PET-OMat-S (machine-learned potential) run on Si5C [P-4m2], neutral Si vacancy (site 3 of 6), 48-atom cell, C-rich finished: formation energy = 2.28 eV
AM05 run on K2HfPoO6 [Fm-3m], neutral Hf-on-K antisite, 30-atom cell, from the pure elements (remark: doubtful: it includes the strain energy of another functional's geometry) finished: formation energy = -2.68 eV
MACE-MPA-0 (machine-learned potential) run on Hf2Ta2SSe7 [P3m1], neutral Ta self-interstitial, 36-atom cell, chemical potentials of the pure elements (remark: doubtful: it includes the strain energy of another functional's geometry) finished: formation energy = 0.64 eV
r²SCAN run on In2Ga3As4Sb [I-4m2], neutral As-on-In antisite defect, 30-atom cell, chemical potentials of the pure elements finished: formation energy = 1.67 eV
optB88-vdW run on TiNiSi-type YPdAl, neutral Al self-interstitial, 24-atom cell, chemical potentials of the pure elements (remark: doubtful: it includes the strain energy of another functional's geometry) finished: formation energy = 2.04 eV
r²SCAN run on double perovskite Ba2CdWO6 [Fm-3m], neutral O vacancy, 30-atom cell, from the pure elements finished: formation energy = 4.64 eV
HSE run on caesium octahydrotriborate [Cmcm], neutral missing H atom (site 1 of 3), 72-atom cell, chemical potentials of the pure elements finished: formation energy = 1.78 eV
r²SCAN run on Sc2Co3Pt [R-3m], neutral Pt-on-Co antisite defect, 24-atom cell, chemical potentials of the pure elements (remark: doubtful) finished: formation energy = -0.90 eV